Calculated properties

CHGNet 0.3.0 (machine-learned potential) predicts that the (100) facet of α-LiSiNO (film 13.1 angstroms in thickness) has an E_surf of 1.20 J/m2.
r2SCAN predicts that the (100) facet of marcasite-type RuAs2 (space group Pnnm, #58) (film 13.7 angstroms in thickness) (remark: doubtful: it includes the strain energy of another functional's geometry) has an E_surf of 2.18 J/m2.
PET-OMAD-S (machine-learned potential) gives the (111) facet of cubic Rb2SbCl6 (space group Fm-3m, #225) (film 11.7 angstroms in thickness) an E_surf of 0.05 J/m2.
r2SCAN predicts that the (10-10) facet of wurtzite AlN (space group P63mc, #186) (film 16.2 angstroms in thickness) has an E_surf of 2.45 J/m2.
PBE+D3 predicts that the (100) facet of monoclinic Mg3Zn2O5 (space group C2/m, #12) (film 8.7 angstroms in thickness) (remark: doubtful: it includes the strain energy of another functional's geometry) has an E_surf of 2.83 J/m2.
PET-OMat-S (machine-learned potential) predicts that the (110) facet of tetragonal MoGeSi (space group I4mm, #107) (film 9.3 angstroms in thickness) has an E_surf of 1.68 J/m2.
r2SCAN gives the (11-20) facet of trigonal Au3AgIn (space group P3m1, #156) (film 9.2 angstroms in thickness) (remark: doubtful: it includes the strain energy of another functional's geometry) an E_surf of 0.76 J/m2.
MACE-MPA-0 (machine-learned potential) gives the (100) facet of tetragonal NiFe (space group P4/nmm, #129) (film 6.2 angstroms in thickness) an E_surf of 2.55 J/m2.